{"formula": "InZnY10", "sg": "I4/mmm, #139", "xc": "HSE06", "near-Fermi-level density of states (DOS, window half-width ≈ 0.4 eV) [states/eV per atom]": 1.127, "excess enthalpy over a mechanical mixture of P4/mmm Y5Zn and P4/mmm Y5In [meV per atom]": 4.166}
{"formula": "Pd5Sn7", "sg": "I4mm", "case": "-4.5% uniaxial strain along [100]", "xc": "PBEsol", "near-Fermi-level density of states (DOS, window half-width ≈ 0.4 eV) [states/eV per atom]": 0.375, "E_strain [meV per atom]": 13.74, "stress along the uniaxial loading direction (positive for tension) [GPa]": -4.642}
{"formula": "Zn4Cu6VTa", "sg": "I4/mmm, #139", "case": "[110]–[001] shear strain: +2.4%", "xc": "HSE06", "near-Fermi-level density of states (DOS, window half-width ≈ 0.4 eV) [states/eV per atom]": 0.353, "E_strain [meV per atom]": 2.369, "shear stress σ_s [GPa]": 2.378}
{"formula": "SnVTa", "sg": "Imma, #74", "xc": "PBEsol", "near-Fermi-level density of states (DOS, window half-width ≈ 0.4 eV) [states/eV per atom]": 0.842}